surface reaction CCHCH2CCCH2CHC* + O* ⟶ CCHCH2CCCHCHC* + OH* on the Rh(211) slab by harmonic transition-state theory on rev-vdW-DF2 (remark: this method missed its lab check on barriers) -> log10 of the forward rate constant in s⁻¹ (200 °C, per site at unit coverages) 4.1, log10 of the forward rate constant in s⁻¹ (300 °C, per site at unit coverages) 5.6, log10 of the forward rate constant in s⁻¹ (400 °C, per site at unit coverages) 6.7, log10 of the backward rate constant in s⁻¹ (300 °C, per site at unit coverages) 0.0